* GaPbO₃ (P-31m, no. 162): TASK reciprocal of the direction-averaged inverse hole effective mass 0.386 m0
* Ag2GaBTe2Se2 (C2): DFT (PBEsol) (remark: doubtful) reciprocal of the direction-averaged inverse hole effective mass 0.189 m0